DFT results

compound & system & theory & remark & result \\
\hline
SiH$_{3}$N(CH$_{3}$)$_{2}$ adsorbed on the silicon-terminated (112) face of tetragonal WSi$_{2}$ already carrying 14.5 silicon adatoms per square nanometer & 1.24 nm² cell & optB88-vdW//rev-vdW-DF2 & the same calculation in rev-vdW-DF2 missed its lab check on clean surfaces; the search may have missed a lower arrangement of the layer & adsorption energy (negative values indicate binding) -1.22 eV; change in E$_{ads}$ with respect to the pristine surface (positive = less strongly bound) 0.12 eV \\
AlCpCl2 adsorbed on Al/Ru-terminated RuAl(110) & - & rev-vdW-DF2 & this method missed its lab check; an adsorbate's ring lies on the surface, and has nearly left its metal & adsorption energy (negative values indicate binding) -3.45 eV; formation energy relative to Al(s), CH$_{4}$(g), HCl(g) and H$_{2}$(g) 0.20 eV \\
CH$_{4}$ adsorbed on the β-Si$_{3}$N$_{4}$(0001) surface bearing 6.0 Cl and 6.0 NH groups per nm² & coverage 0.67 per nm², intact & ωB97M-V//r2SCAN+rVV10 & not checked against measurements & E$_{ads}$ (negative for stable adsorption) -0.12 eV \\
AlEt3 adsorbed on fluorinated β-Ga2O3(010), with 2.9 terminal F and 8.7 bridging F per nm² & coverage 0.73 per nm², intact & ωB97M-V//r2SCAN+rVV10 & not checked against measurements; partly dissociated, with a bond stretched by over 18%; counts from the monomer, though the vapour can be largely dimers; the surface is metastable, as it has a lower form; at best metastable, as a reacted form is lower in r2SCAN+rVV10; a bond of the surface opens & E$_{ads}$ (negative for stable adsorption) -2.98 eV \\
RhCl(PF₃)₂ on CO/Rh(111) at a precoverage of 7.6 CO/nm² & simulation cell of 1.57 nm² in the surface plane & RPBE//rev-vdW-DF2 & the same calculation in rev-vdW-DF2 missed its lab check on clean surfaces & adsorption energy (negative values indicate binding) 0.10 eV \\
PH$_{3}$ adsorbed at a fluorinated α-Al$_{2}$O$_{3}$(1$\bar{1}$02) surface carrying 8.2 singly coordinated and 8.2 bridging F atoms per nm² & coverage 0.82 per nm², intact & HSE06-D3//r2SCAN+rVV10 & not checked against measurements; the surface is metastable, as it has a lower form; a bond of the surface opens & E$_{ads}$ (negative for stable adsorption) -0.64 eV \\
MoCl5 adsorbed on Si0.5Ge0.5(100), with OH on each dimer's Si and H on its Ge, on alternate sides of the row & coverage 0.82 per nm², intact & rev-vdW-DF2//r2SCAN+rVV10 & not checked against measurements; the gap nearly closes, so it's sensitive to the cell and method; one random arrangement of the alloy & E$_{ads}$ (negative for stable adsorption) -1.39 eV \\
CF2 adsorbed on GaAs(100)-(2×2), ending in As-S pairs & coverage 0.78 per nm², intact & HSE06-D3//r2SCAN+rVV10 & not checked against measurements; at best metastable, as a reacted form is lower in r2SCAN+rVV10; a bond of the surface opens & E$_{ads}$ (negative for stable adsorption) -1.55 eV \\
SiMe3(NMe2) adsorbed on GaN(0001), with three F for every four top Ga atoms & coverage 0.95 per nm², intact & ωB97M-V//r2SCAN+rVV10 & not checked against measurements; the slab has an unscreened polarization field; a bond of the surface opens & E$_{ads}$ (negative for stable adsorption) -2.06 eV \\
MoH2Cp2 adsorbed on Mo(321) precovered with 6.6 CO per nm² & 1.67 nm² cell & RPBE//rev-vdW-DF2 & the same calculation in rev-vdW-DF2 missed its lab check on clean surfaces; an adsorbate's ring lies on the surface, and has nearly left its metal & adsorption energy (negative values indicate binding) -1.03 eV \\
Al(C2H5)2(MeCp) adsorbed on Al-terminated D023-ZrAl3(110) & - & RPBE//rev-vdW-DF2 & the same calculation in rev-vdW-DF2 missed its lab check; some starts fell apart, so it may be short-lived & adsorption energy (negative values indicate binding) 0.24 eV; ΔE$_{f}$ (vs. Al(s), CH$_{4}$(g), H$_{2}$(g)) 10.76 eV \\
MeOH adsorbed on fluorinated bixbyite In2O3(111), with 10.1 F per nm² & coverage 0.56 per nm², intact & r2SCAN+rVV10 & not checked against measurements; one of several forms of this termination & E$_{ads}$ (negative for stable adsorption) -1.39 eV \\
CH4 adsorbed on bare monoclinic ZrO2(001) & coverage 0.93 per nm², intact & ωB97M-V//r2SCAN+rVV10 & the surface is metastable, as it has a lower form & E$_{ads}$ (negative for stable adsorption) -0.28 eV \\
Mo(CO)₆/monolayer WS₂, freestanding & coverage 0.72 × 10¹⁴ cm⁻², molecular state & RPBE-D3//r2SCAN+rVV10 & not checked against measurements & E$_{ads}$ (negative for stable adsorption) -0.43 eV \\
RuO$_{4}$/Si(110):H, with each top-layer Si bonded to a single H & coverage 0.80 per nm², intact & HSE06-D3//r2SCAN+rVV10 & not checked against measurements; at best metastable, as a reacted form is lower in r2SCAN+rVV10; a bond of the surface opens & E$_{ads}$ (negative for stable adsorption) -3.48 eV \\
Al(C$_{2}$H$_{5}$)$_{3}$ on Al/Rh-terminated RhAl(110) in the presence of preadsorbed PF$_{3}$ (3.0 × 10¹⁴ cm⁻²) & 1.01 nm² cell & RPBE//rev-vdW-DF2 & the same calculation in rev-vdW-DF2 missed its lab check on clean surfaces; a bond is so stretched that an adsorbate may be little more than its pieces; the layer rearranges into a higher form than its reference, and a lower one may exist; an adsorbed state may be short-lived; it may split as it lands & adsorption energy (negative values indicate binding) 1.34 eV; change in E$_{ads}$ with respect to the pristine surface (positive = less strongly bound) 1.50 eV \\
PF$_{3}$-precovered (1.8 nm⁻²), Si-terminated CoSi$_{2}$(111) with adsorbed Si$_{3}$H$_{8}$ & 1.12 nm² cell & RPBE//rev-vdW-DF2 & the same calculation in rev-vdW-DF2 missed its lab check on clean surfaces & adsorption energy (negative values indicate binding) 0.30 eV; change in E$_{ads}$ with respect to the pristine surface (positive = less strongly bound) 0.02 eV \\
HBr adsorbed on InP(100)-(2×2), ending in P dimers with one H each & coverage 0.72 per nm², intact & rev-vdW-DF2//r2SCAN+rVV10 & not checked against measurements; at best metastable, as a reacted form is lower in r2SCAN+rVV10 & E$_{ads}$ (negative for stable adsorption) -0.42 eV \\
SiH$_{2}$Cl$_{2}$/Si-terminated Mo$_{3}$Si(110) with an Cl precoverage of 8.9 nm⁻² & 1.35 nm² cell & r2SCAN+rVV10//rev-vdW-DF2 & the same calculation in rev-vdW-DF2 missed its lab check on clean surfaces; it may split as it lands & adsorption energy (negative values indicate binding) -0.39 eV \\
RuOF4 adsorbed on Ru(0001) precovered with 11.8 F per nm² & 1.02 nm² cell & r2SCAN+rVV10//rev-vdW-DF2 & the same calculation in rev-vdW-DF2 missed its lab check on clean surfaces & adsorption energy (negative values indicate binding) -0.35 eV \\
AlH3(N(CH3)3) adsorbed on Al-terminated γ-TiAl(110) precovered with 8.8 Cl per nm² & 1.37 nm² cell & optB88-vdW//rev-vdW-DF2 & the same calculation in rev-vdW-DF2 missed its lab check on clean surfaces; the surface itself rearranges; the layer rearranges into a lower form than its reference; an adsorbed state may be short-lived; it may split as it lands; the layer has a lower arrangement that the search missed; the search may have missed a lower arrangement of the layer; may include a further rebuilding of the surface; the layer is metastable & adsorption energy (negative values indicate binding) -2.07 eV \\
SiMe3(OMe) adsorbed on bare monoclinic HfO2(-111) & coverage 0.76 per nm², intact & ωB97M-V//r2SCAN+rVV10 & not checked against measurements & E$_{ads}$ (negative for stable adsorption) -1.48 eV \\
MgCp2 adsorbed on hydroxylated rutile SnO2(110), with 4.7 terminal OH and 4.7 bridging OH per nm² & coverage 0.78 per nm², intact & r2SCAN+rVV10 & not checked against measurements; partly dissociated, with a bond stretched by over 18%; the gap nearly closes, so it's sensitive to the cell and method; depends on the slab's thickness & E$_{ads}$ (negative for stable adsorption) -1.03 eV \\
Ni(tmeda)Cl2 adsorbed on Ni/Si-terminated NiSi(111) precovered with 3.9 I per nm² & 1.54 nm² cell, tmeda: tetramethylethylenediamine & r2SCAN+rVV10//rev-vdW-DF2 & the same calculation in rev-vdW-DF2 missed its lab check on clean surfaces; may be bound too weakly, as this method favours another spin & adsorption energy (negative values indicate binding) -1.36 eV \\
SiH3N(CH3)2 adsorbed on Si-terminated IrSi(011) (axes b < a < c) precovered with 3.8 N(CH3)2 per nm² & 1.57 nm² cell & rev-vdW-DF2 & this method missed its lab check on clean surfaces; the layer rearranges into a higher form than its reference, and a lower one may exist; it may split as it lands & adsorption energy (negative values indicate binding) -0.49 eV \\
Si$_{2}$H$_{6}$/Si-terminated NbSi$_{2}$(10$\bar{1}$2) with an Nb precoverage of 16.9 nm⁻² & 1.53 nm² cell & optB88-vdW//rev-vdW-DF2 & the same calculation in rev-vdW-DF2 missed its lab check on clean surfaces; the surface itself rearranges; the layer rearranges into a lower form than its reference; an adsorbed state may be short-lived; it may split as it lands; the layer has a lower arrangement that the search missed; the layer is metastable & adsorption energy (negative values indicate binding) -2.68 eV \\
GeH$_{4}$ on a (2×1)-O overlayer at threefold hollows on W(110), θ_O = 1/2 ML & coverage 0.88 per nm², intact & r2SCAN+rVV10 & not checked against measurements; at best metastable, as a reacted form is lower in r2SCAN+rVV10 & E$_{ads}$ (negative for stable adsorption) -0.42 eV \\
Co(Me-amd)2 adsorbed on Co/Si-terminated CoSi(100) precovered with 3.8 I per nm² & 1.56 nm² cell, Me-amd: N,N'-dimethylacetamidinate & optB88-vdW//rev-vdW-DF2 & the same calculation in rev-vdW-DF2 missed its lab check on clean surfaces; the search may have missed a lower arrangement of the layer & adsorption energy (negative values indicate binding) -4.98 eV; change in E$_{ads}$ with respect to the pristine surface (positive = less strongly bound) -0.08 eV \\
adsorbed CH$_{3}$C(CH$_{2}$)CH$_{3}$ on the aluminum-terminated (001) surface of θ-phase CuAl$_{2}$ precovered by 8.2 nitrogen atoms per square nanometer & 1.46 nm² cell & optB88-vdW//rev-vdW-DF2 & the same calculation in rev-vdW-DF2 missed its lab check on clean surfaces; the surface itself rearranges; the layer rearranges into a higher form than its reference, and a lower one may exist; the layer has a lower arrangement that the search missed; the search may have missed a lower arrangement of the layer; may include a further rebuilding of the surface & adsorption energy (negative values indicate binding) -1.58 eV; change in E$_{ads}$ with respect to the pristine surface (positive = less strongly bound) -0.54 eV \\
Al(CH3CH(CH2)CH3)3 adsorbed on Al/Sc-terminated Al3Sc(111) precovered with 10.3 Sc per nm² & 2.03 nm² cell & RPBE//rev-vdW-DF2 & the same calculation in rev-vdW-DF2 missed its lab check on clean surfaces; the surface itself rearranges & adsorption energy (negative values indicate binding) -1.61 eV; change in E$_{ads}$ with respect to the pristine surface (positive = less strongly bound) -1.97 eV \\
(CH₃)₂NNH₂ on NH/Ir(111) at a precoverage of 7.8 NH/nm² & simulation cell of 1.03 nm² in the surface plane & r2SCAN+rVV10//rev-vdW-DF2 & the same calculation in rev-vdW-DF2 missed its lab check on clean surfaces; the layer has a lower arrangement that the search missed & adsorption energy (negative values indicate binding) -0.86 eV \\
Al(iPr-amd)(CH3)2 adsorbed on Co(0001) & iPr-amd: N,N'-diisopropylacetamidinate & rev-vdW-DF2 & this method missed its lab check; some starts fell apart, so it may be short-lived & adsorption energy (negative values indicate binding) -1.09 eV; formation energy relative to Al(s), CH$_{4}$(g), NH$_{3}$(g) and H$_{2}$(g) 5.59 eV \\